The reaction HfCp(NMe2)3 → C11H22HfN3* + H* (by C-H scission; HfCp(NMe2)3 = (cyclopentadienyl)tris(dimethylamido)hafnium) at a full inhibitor layer of HCOOH (bound by HCOOH → CHO2* + ½ H2; 7.4 per nm²) on W (110), bare (10 Pa gas pressure, 1.48 nm² cell) was studied in transition-state theory on optB88-vdW//r2SCAN+rVV10 (remark: not checked against measurements; assumes that the H is carried off; the inhibitors move aside, over an unknown barrier; with estimated vibrations), where its log10 of the net rate per site in s⁻¹, ignoring competing reactions (150 °C) equals -8.7, its log10 of the net rate per site in s⁻¹, ignoring competing reactions (250 °C) equals -8.4 and its log10 of the net rate per site in s⁻¹, ignoring competing reactions (350 °C) equals -8.2.
Within transition-state theory on rev-vdW-DF2//r2SCAN+rVV10, the reaction MoO2Cl2 → MoO2Cl* + Cl* at a full inhibitor layer of butanoic acid (bound by nPrCOOH → C4H7O* + O* + ½ H2; 3.9 per nm²) on Mo (110), bare (10 Pa gas pressure, 1.54 nm² cell) (remark: not checked against measurements; a lower path may exist; from a constrained structure, not a true saddle; the inhibitors move aside, over an unknown barrier; the product can fall back, so it assumes a further step that takes 1 s; the top may be a constrained point on the way into the layer; with estimated vibrations) is found to have a log10 of the net rate per site in s⁻¹, ignoring competing reactions (250 °C) of -4.6, a log10 of the net rate per site in s⁻¹, ignoring competing reactions (400 °C) of -6.7 and a log10 of the net rate per site in s⁻¹, ignoring competing reactions (550 °C) of -8.1.